formula & theory & remark & energy of the segregated solute minus that at its most stable site in bulk Mo [eV] \\
\hline
Nb diffusion along the Σ7 (321)[-111] symmetric tilt grain boundary in bcc Mo & RPBE & the same calculation in r2SCAN missed its lab check & -0.24 \\